DFT results

Q: What does PET-OMat-S (machine-learned potential) give for YPtSn (F-43m)?
A: The cell volume per atom is 24.6 Å^3/atom.

Q: What does DFT-PBE give for Co3Au (Pm-3m) (+1.5% uniaxial strain along [111])?
A: The density of states within about 0.2 eV of the Fermi energy is 1.007 states/eV per atom, the average Fermi velocity is 3.471 10⁵ m/s, the spin polarization P close to the Fermi level is -73.45 % and the maximum local spin moment is 1.759 μB.